First-principles data

1. SiH₄ adsorbed on fluorinated monoclinic ZrO₂(001) with 7.5 bridging F per nm², undissociated, 0.93 molecules/nm²: ωB97M-V//r²SCAN+rVV10 (remark: not checked against measurements) adsorption energy (negative if bound) -0.45 eV
2. aniline adsorbed on hydroxylated bixbyite In2O3(111), with 3.4 bridging OH per nm², undissociated, 0.56 molecules/nm²: rev-vdW-DF2//r²SCAN+rVV10 (remark: not checked against measurements; a bond of the surface opens) adsorption energy (negative if bound) -1.30 eV